First-principles data

Q: What does PBEsol give for monoclinic CdSnAsSb(0 1 0) (Cc, #9) (13.4 Å thick film)?
A: The electron affinity is 4.36 eV.

Q: What does MVS give for Si substituting for Sb (site 1 of 2) in MnCoSb (Fm-3m) (1 in 8)?
A: The DOS within ~0.4 eV of EF is 0.427 states/eV per atom, the electron spin polarization in an energy window around EF is 15.04 %, the net μ_spin per cell is 31.5 μB and the largest single-site spin moment (m_max) is 3.778 μB.

Task: estimate the HSE12 result for monoclinic Cs2BaI4(0 1 0) (C2/m, #12) (10.1 Å thick film).
Answer: computed minimum vertical band gap 4.675 eV

Task: estimate the r2SCAN result for orthorhombic Fr9BiSb2 (Immm, #71).
Answer: formation enthalpy -0.43 eV per atom